First-principles data

Crystal, Symmetry, System, Method, Remark, Result
orthorhombic KAuSe (potassium gold selenide), "Cmcm, no. 63", "(010) slab, 16.3 Å thick film", HSEsol, -, electron affinity χ 2.25 eV
orthorhombic SrCaAuAl intermetallic, "Amm2, no. 38", "(110) slab, 10.9 Å thick film", r²SCAN, -, electron work function 3.10 eV
Pu3Ga, Pm-3m, "(311) surface, 5.4 Å film", PBEsol, not the ground state, specific surface energy 1.39 J m-2
tetragonal Mo3Ge2Si4, "I4/mmm, no. 139", -, AM05, -, DOS near EF (about ±0.4 eV) 0.164 states/eV per atom